Computed values

## (Fe_Ga + H) near the a-SiO₂/a-InGaZnO₄ interface (model 2), 4.1 Å into the a-InGaZnO₄ from interface 1
r2SCAN results
remark: one site in one model; an unsure charge correction; not checked against measurements
E_bind of H (isolated-atom reference, positive = stable against loss of the atom), E_F at the amorphous InGaZnO₄ VBM: 4.79 eV

## loss of hydrogen to the surface, cyclo[C(CH₂CH₃)(SiH₂)CHCHCHCH]* → cyclo[C(CH₂CH₃)(SiH)CHCHCHCH]* + H*, on Ni-terminated δ-Ni₂Si(100) (axes b < a < c)
RPBE//rev-vdW-DF2 results
transition-state energy relative to the adsorbed reactant: 0.16 eV

## third intermediate in the aqueous cleavage of the Si-Ge bond of SiHF2-GeH3 (a cluster model of SiGe) by HF2⁻, 3 further explicit waters, etchant at 1 mol/L, associative path; at this point: with the bond broken and a new group on the center
B3LYP-D4/C-PCM results
r(Si–Ge_leaving): 4.494 Å

## amorphous In-Zn mixed oxide with a molar In-to-Zn ratio of 1:3, In atom (bonded to 6 O; 3.64 Å from the defect) at an O vacancy holding one H (charge -1; as H on metal; the missing O was bonded to 3 In and 1 Zn; nearest metals In at 1.7 Å, Zn at 2.0 Å, Zn at 2.2 Å, Zn at 2.7 Å and Zn at 3.0 Å)
r2SCAN results
remark: not checked against measurements; a learned potential made the glass; it may ionize in a larger cell; metals trap two of the electrons, and in HSE06 such forms are almost never as stable as charge +1; without the cell's charged background, about 0.2 eV higher per unit of positive charge; with the core hole its sign may differ
initial-state In 1s core-level shift (CLS) from the mean In binding energy in the defect-free film: -0.09 eV
initial-state In 1s core-level binding energy shift relative to the same atom in the defect-free structure: 0.06 eV

## vdW trilayer of MoS₂ (AbA, bottom), MoS₂ (BaB, middle) and WS₂ (AcA, top), stacking written from the bottom layer up, anion sites capitalized, lattice mismatch fully accommodated by strain
LDA results
remark: not checked against measurements
lattice parameter: 3.124 Å
potential step ΔV (upper minus lower vacuum): -39.3 mV
out-of-plane polarization P_2D (positive upward): -0.348 pC/m

## gas-phase dissociation V(NMe2) → V + NMe2
B2GP-PLYP-D3(BJ)//ωB97X-D3(BJ) results
remark: not checked against measurements; a ground state's spin is unsure
ΔE_diss(0 K): 2.81 eV

## YPdGa (Pnma, #62), after r2SCAN structural relaxation, unit cell with b < a < c
HSE06 results
G/A (ballistic) across (111): 0.484 ×10¹⁵ S/m²

## Mo(110) with adsorbed CF₄ and no other surface species or termination layer, intact molecule, surface coverage 0.89 nm^-2
rev-vdW-DF2 results
remark: the same calculation in r2SCAN+rVV10 missed its lab check
adsorbate binding energy E_b (more negative = stronger binding): -0.14 eV

## reaction AlH3(N(CH3)3)* → AlH3* + N(CH3)3* on Al/Ni-terminated NiAl(110) precovered with 22.4 Ni per nm², surface cell area 0.94 nm²
rev-vdW-DF2 results
remark: this method missed its lab check on clean surfaces' barriers; the barrier may be far too high, as the path may not begin at the reactant's lowest pose; only an estimate, as no saddle converged; the clean surface's value is doubtful
change in transition-state energy from the clean surface, with both energies relative to the gas: -0.96 eV

## reduced-density amorphous InGaZnO₄ (ρ = 5.24 g cm⁻³), O atom (bonded to 1 Ga and 3 Zn; 3.22 Å from the defect) at an O vacancy (charge +2; the missing O was bonded to 1 Ga and 3 Zn; nearest metals Zn at 1.8 Å, Ga at 2.0 Å, Zn at 2.8 Å, Zn at 2.8 Å and In at 3.5 Å)
LAK on r²SCAN geometries results
remark: such values missed their lab check; a learned potential made the glass; includes a lasting rearrangement of the glass
¹⁷O NMR quadrupolar coupling parameter C_Q: 2.24 MHz

## a-SiN:H with 20 at.% H (Si₄₄N₆₂H₂₆ model), reaction Si-H + CH3OH → Si-OCH3 + H2 of one molecule with one Si-H bond, lowest identified by screening such bonds
rev-vdW-DF2 on r²SCAN+rVV10 geometries results
remark: barely checked against measurements; the glass is a bond-switching model; probably about 0.2 eV too low, to judge by coupled cluster on molecules
reaction barrier measured from the free molecule and the empty glass: 0.68 eV

## decomposition of adsorbed CH₂CHC(O)CHCCHC to adsorbed CH₂CHCO and adsorbed CHCCHC on the Rh(111) surface
RPBE//rev-vdW-DF2 results
transition-state energy relative to the adsorbed reactant: 1.10 eV

## single Mo atom on free-standing graphene with a six-atom vacancy (one ring removed) whose 6 edge atoms are each terminated by one H
rev-vdW-DF2 on r²SCAN+rVV10 geometries results
remark: the same calculation in r2SCAN+rVV10 missed its lab check
energy at the penetration transition state, referenced to the free atom: 1.50 eV
relative energy of the pass-through transition state (zero: adatom on pristine sheet): 1.85 eV

## decomposition of the BF adsorbate to B and F adatoms on iridium (211)
optB88-vdW//rev-vdW-DF2 results
remark: not checked against measurements
energy of reaction with all species adsorbed separately: 0.99 eV

## amorphous Ga-Zn mixed oxide with a molar Ga-to-Zn ratio of 1:5, O atom (bonded to 4 Zn; 3.58 Å from the defect) at interstitial H (charge -1; as a hydroxyl; nearest metals Ga at 2.4 Å, Zn at 2.5 Å, Zn at 2.5 Å, Zn at 2.6 Å and Zn at 3.0 Å)
HSE06 on r²SCAN geometries results
remark: such values missed their lab check; a learned potential made the glass; it may ionize in a larger cell; metals trap two of the electrons, and in HSE06 such forms are almost never as stable as charge +1; includes a lasting rearrangement of the glass
¹⁷O NMR quadrupolar coupling parameter C_Q: 1.83 MHz

## amorphous In-Ga oxide (In:Ga = 1:5), O atom (of a hydroxyl; neighbours Ga at 1.98 Å (which has 5 O), Ga at 2.24 Å (5 O), In at 2.27 Å (6 O); H at 0.973 Å; 0.97 Å from the defect) at interstitial H (charge -1; as a hydroxyl; nearest metals Ga at 2.5 Å, In at 2.5 Å, Ga at 2.5 Å, Ga at 2.8 Å and In at 2.9 Å)
r²SCAN ΔSCF results
remark: a learned potential made the glass; metals trap two of the electrons, and in HSE06 such forms are almost never as stable as charge +1; without the cell's charged background, about 0.2 eV higher per unit of positive charge
O 1s chemical shift in binding energy, referenced to the average of all O sites in the defect-free film: 1.32 eV

## O-site vacancy in amorphous quaternary In–Ga–Zn–O, In:Ga:Zn = 1:4:1, 174-atom supercell, sample 2
HISS + transition-state theory with r²SCAN prefactors results
remark: a learned potential made the glass; not checked against measurements
base-10 logarithm of the defect diffusivity in cm²/s at 100 °C, Fermi energy at the conduction band edge, with trapping at charge 0: -32.1
base-10 logarithm of the defect diffusivity in cm²/s at 200 °C, Fermi energy at the conduction band edge, with trapping at charge 0: -25.5
base-10 logarithm of the defect diffusivity in cm²/s at 300 °C, Fermi energy at the conduction band edge, with trapping at charge 0: -21.2
base-10 logarithm of the defect diffusivity in cm²/s at 400 °C, Fermi energy at the conduction band edge, with trapping at charge 0: -18.1

## unsupported (010) nanosheet comprising 8 cationic layers of orthorhombic Pbcn-ZrO₂, bare slab, Miller indices for a 5.0 × 5.6 × 5.2 Å cell
PBEsol on r²SCAN+rVV10 geometries results
remark: not checked against measurements
energy of the parent bulk crystal relative to the bulk monoclinic (P21/c) phase: 159.5 meV per cation

## polar orthorhombic ZrO₂ (space group Pca2_1) with 9.38% of the cations replaced by Al and 9.38% by V, unstressed, disorder represented by a single Zr₂₆Al₃V₃O₆₄ quasirandom cell
r²SCAN+rVV10 results
remark: the polar phase is strongly distorted
Q_Bader(Al), mean: 2.59 e
Q_Bader(Zr), mean: 2.69 e
Q_Bader(V), mean: 2.35 e
Q_Bader(O), mean: -1.32 e

## TaC (Fm3̄m, #225), randomly placed Mo atoms on Ta sites, mean over directions with stationary atoms, defect-to-lattice-site ratio 2.9:100, or 6% of the tantalum positions
LDA + Kubo-Greenwood on PBEsol geometries results
remark: not checked against measurements
residual electrical resistivity: 13.4 μΩ cm
ρ_res/c (c = defect concentration): 4.6 μΩ cm per % of sites

## α-quartz SiO₂ (P3₂21, #154), arsenic-boron pair (AsSi–BSi), charge -1, spin 1/2, about C1 symmetry, nucleus: B with 4 O at 1.45 to 1.49 Å, part of the defect, 2.9 Å from the atom with the most spin
HSE06 results
remark: this charge is never the stable one; in a test radical the isotropic part was over 25% off the all-electron value
principal ¹¹B hyperfine coupling constant of smallest magnitude: -3.81 MHz
principal ¹¹B hyperfine coupling constant with the second-largest absolute value: -8.66 MHz
boron-11 HFC principal value (largest in magnitude): -9.86 MHz
core contribution to A_iso(¹¹B): 0.40 MHz

## amorphous In-Zn mixed oxide with a molar In-to-Zn ratio of 1:2, O atom (bonded to 4 In; 3.15 Å from the defect) at interstitial H (charge +1; as a hydroxyl; nearest metals Zn at 2.4 Å, Zn at 2.6 Å, Zn at 2.6 Å, In at 2.7 Å and In at 2.8 Å)
LAK on r²SCAN geometries results
remark: such values missed their lab check; a learned potential made the glass
¹⁷O NMR quadrupolar coupling parameter C_Q: 4.46 MHz

## reaction SiFClBr₂(g) → SiFBr₂(g) + Cl(g)
ωB97M-V//ωB97X-D3(BJ) results
remark: not checked against measurements
ΔE_diss(0 K): 4.75 eV

## clean W(110) surface, reaction MoF6 → MoF5* + F* at a full inhibitor layer of pyridine (bound by pyridine → C5H4N* + ½ H2; 4.7 per nm²), less one molecule per cell,, 1.48 nm² supercell
rev-vdW-DF2//r²SCAN+rVV10 results
remark: not checked against measurements; from a constrained structure, not a true saddle; the inhibitors move aside, over an unknown barrier; the top may be a constrained point on the way into the layer
transition-state level, with the zero of energy at the separated reactants: -1.74 eV
ΔE_TS, inhibited minus uninhibited surface, each at its best site: 0.87 eV